DFT results

- A15 niobium-germanium, uniaxially strained by -1.5% along [001]: r2SCAN meta-GGA density of states N(E) averaged over approximately EF ± 0.2 eV 1.231 states/eV per atom, strain energy per atom -0.093 meV atom⁻¹, uniaxial normal stress (compression negative) -2.765 GPa